transition-state theory on ωB97M-V//r²SCAN+rVV10 predicts that the reaction O-H* + MoO2Cl2 → O-MoO2Cl* + HCl at a full inhibitor layer of (dimethylamino)trimethylsilane (bound by SiMe3(NMe2) + H* → SiC3H9* + C2H7N; 2.5 per nm²), less one molecule per cell, on α-cristobalite SiO2(101) with 4.9 single silanols per nm² (1.63 nm² cell, gas at 10 Pa) (remark: not checked against measurements; with estimated vibrations) has a log10 of the net rate per site in s⁻¹, ignoring competing reactions (250 °C) of -2.7, a log10 of the net rate per site in s⁻¹, ignoring competing reactions (400 °C) of -2.4 and a log10 of the net rate per site in s⁻¹, ignoring competing reactions (550 °C) of -2.1.